Simulation summary

LDA run on Al2 Cu1 Mg1, slab model of the (001) surface, thickness ~14 Å, Ti replacing the outermost Al atoms finished: magnetization M = 0.13 μ_B/atom
PBEsol run on (001) Co1 Ru1 surface in Cmcm, 9.8-Å-thick slab finished: magnetization M = 0.52 μ_B/atom
PBE run on (110) Co1 Fe2 Ni1 surface in P4/mmm, 8.2-Å-thick slab finished: magnetization M = 2.04 μ_B/atom
PBE run on (100) Co1 Ni3 Pt2 surface in C2/m, 19.2-Å-thick slab finished: magnetization M = 0.77 μ_B/atom